Calculated properties

anhydrite (CaSO4) by HSEsol => calculated minimum direct energy gap 8.66 eV, volumetric mass density 3.02 g cm⁻³, energy above the convex hull of competing phases -248 meV/atom; vs observed: density 2.96 g/cm³ (orthorhombic, 298 K)
Sr2InRuO6 (Cm, #8) by DFT (r2SCAN) => formation energy from the elements -2.17 eV per atom